First-principles data

We ran DFT (r2SCAN) on NaPtAs [Cmcm] and found that its net moment is 0.00 μB/atom.
We ran r2SCAN+D4 on HfNbTe [No. 129] and found that its energy of formation is -0.55 eV/atom.
When Ba3UO6 [R-3] is calculated with DFT (r2SCAN), the volume is 18.7 Å³/atom.
We ran r2SCAN+U on Co3MnO4 [No. 31] and found that its computed least direct gap is 1.21 eV.